Calculated properties

Q: What does r²SCAN give for B on As's site in zinc-blende GaAs (F-43m) (charge -2, Td symmetry, atom: the defect's B, with 4 Ga as neighbours)?
A: The largest wavenumber from the one-atom partial Hessian (rest of the lattice frozen) is 567 cm^-1, the single-atom vibrational frequency along the axis of intermediate stiffness with all other atoms frozen is 567 cm^-1 and the Einstein wavenumber along the softest principal axis (all other atoms fixed) is 567 cm^-1.